Calculated properties

When Ge7 S5 Se2 (C2/m) is calculated with LDA (remark: doubtful: it includes the strain energy of another functional's geometry), the ΔH$_f$ is -0.30 eV atom⁻¹.